Calculated properties

Formula & Space group & Method & Result \\
\hline
InSbTe3 & R3m, no. 160 & HSE06, on the structure from r²SCAN+rVV10, of the electrons alone, at long wavelengths & birefringence at the HSE06 level 0.563; refractive index n (HSE06) 3.730 \\
Ba6IrPtBi & P312 & r²SCAN+rVV10 & E_form -0.52 eV atom⁻¹ \\